DFT results

* Sn₂Pt₃Ge₂ in C2/m, #12: r2SCAN real part of the dielectric function at 633 nm -3.5, absorptive part ε2 of the complex permittivity for 633 nm light 18
* Ni₅Sc₆ in Immm, #71: r2SCAN real part of the dielectric function at 633 nm -0.76, absorptive part ε2 of the complex permittivity for 633 nm light 8.6